DFT results

| Formula | Space group | Theory | Remark | Net magnetic moment [μB per atom] |
|---|---|---|---|---|
| NaMgSF | Pnma | r2SCAN | - | 0.00 |
| Ag24PoS7Br8 | P-1 | r²SCANh | - | 0.00 |
| InGa5O3N4 | P63/mmc | HSE06 | - | 0.00 |
| ScAlO3 perovskite | Pnma | r2SCAN | - | 0.00 |
| RbPt2RhSe6 | P-31m | r²SCAN+rVV10 | - | 0.00 |
| Y4Rh3Pt9 | R-3 | r2SCAN | - | 0.00 |
| K2TeOF4 | Cmcm | r²SCAN+rVV10 | - | 0.00 |
| RhSnCl5 | P212121 | r2SCAN | - | 0.00 |
| Mn2IrB5 | P-3m1 | r2SCAN | - | 0.00 |
| TaNbO5 | P21/m | r2SCAN | - | 0.00 |
| Na7Pr16MnRu7SiO48 | P-1 | r²SCAN+U | 4f moments left out; the magnetic order is undecided | 0.03 |
| Ag3Mo2O8 | R-3m | r2SCAN | the magnetic order is undecided | 0.08 |
| K15Al17Se32 | P1 | r2SCAN | - | 0.00 |
| LiPd2Al | Fm-3m | r2SCAN | - | 0.00 |
| Cu2Ti3O7 | P-1 | r²SCANh | - | 0.00 |
| PbBi2O4 | I4/mmm | optB86b-vdW | - | 0.00 |
| FeNiB | Fmmm | r2SCAN | - | 0.84 |
| Pd3PtInAl | Pmn21 | r²SCAN+rVV10 | - | 0.00 |
| Hf2Ta4Rh5Ir2Sb7 | C2 | MS2 | - | 0.00 |
| Sc3Sb2N2 | P-3m1 | r2SCAN | - | 0.00 |
| Hf17Ge18 | P21 | r2SCAN | - | 0.00 |
| Ba2SrTeO6 | R-3 | r2SCAN | - | 0.00 |
| BaBiInWO6 | P21/m | r2SCAN | - | 0.00 |
| Y2In12Sn10PTe23 | Imm2 | r²SCAN+rVV10 | - | 0.00 |
| CsCuTe | Pmma | HSEsol | - | 0.00 |
| Mg4RuBr4Cl6 | C2/m | r²SCAN+rVV10 | - | 0.00 |
| Zr2Ni3Pd3 | P3m1 | r2SCAN | - | 0.00 |
| Li8Al | I4/mmm | r2SCAN | - | 0.00 |
| CaWO4 | I41/a | r²SCANh | - | 0.00 |
| RuAsP | P212121 | r2SCAN | - | 0.00 |
| Ni3Ge2Sb | Cmcm | r2SCAN | - | 0.00 |
| Mg2RhSb3O10(OH)2 | P-1 | PBEsol | - | 0.00 |